AlAuTi (I4mm, no. 107) by r2SCAN meta-GGA → formation energy per atom -0.5 eV/atom
HfNb2Sn (P4_2/mmc, no. 131) by r2SCAN meta-GGA → K_0 143 GPa
BeLi6O4 (Pmmn, no. 59) by r2SCAN meta-GGA → proportion of the positive part of the thermal expansion coefficient α at 300 K cancelled by phonons with Grüneisen parameter γ < 0, from the r2SCAN functional 0.00 %, direction-averaged CLTE at 300 K (full QHA with r2SCAN) 18.2 10⁻⁶/K, abs(mean α_L − 17 × 10⁻⁶/K) at 300 K (r²SCAN) 0.1 10⁻⁶/K
As8Cl18F2 (P-1, no. 2) by derived from the Bethe-Salpeter equation (on r2SCAN's bands) and from G0W0 with the Bethe-Salpeter equation (from r2SCAN) → singlet–triplet splitting relative to the singlet energy 59 %
Al6O12Te (R-3, no. 148) by HSE06 hybrid DFT → formation energy per atom -2.7 eV/atom
Be3SiAs2Se2 (P-4m2) by HSE06 with spin-orbit coupling where it matters, at 300 K → m*_DOS,e (HSE06) 0.73 m0
Ge4MgS2 (P-3m1, no. 164) by a photodiode's simulation (drift-diffusion, with HSE06's gap and carriers and r2SCAN's spectrum) → bandwidth (BW) as a photodiode 31.61 GHz, product of 3 dB bandwidth and QE 30.80 GHz, J_sat 3335.5 A/cm², quantum efficiency at a wavelength of 850 nm 97 %
Co25Ta4 (I-43m, no. 217) by r2SCAN meta-GGA → G-modulus 88 GPa, Young's modulus E 233 GPa
C6Nb5Ta (C2/m, no. 12) by r2SCAN meta-GGA → formation energy per atom -0.6 eV/atom
orthorhombic perovskite BiInO3(001) slab (Pna2_1, no. 33) by r2SCAN meta-GGA (remark: may be polar) → γ_surf 0.9 J m⁻²
Ca2HfO4 (Pbam, no. 55) by r2SCAN meta-GGA → K_0 136 GPa
As2GeMo2Si (Cm, no. 8) by r2SCAN meta-GGA → density ρ 7.40 g/cm3, decomposition energy ΔE_d (compound minus competing phases) 103 meV per atom, E_coh 4.45 eV/atom, total DOS at the Fermi energy 0.11 per eV per atom
In4O (P-3m1), spin-orbit: if heavy by r2SCAN with the coupling to phonons → Sommerfeld constant from r2SCAN with any spin-orbit coupling correction included 6.99 mJ/(mol K²)
Ni4YZn8 (I4/mmm, no. 139) by r2SCAN meta-GGA → formation energy per atom -0.3 eV/atom
Sc3Hf4N8 (C2/m), (20-1) surface by r2SCAN meta-GGA → γ_surf 1.4 J m⁻²
BiF7Ti (P2_1, no. 4) by r2SCAN meta-GGA → G-modulus 25 GPa, Young's modulus E 59 GPa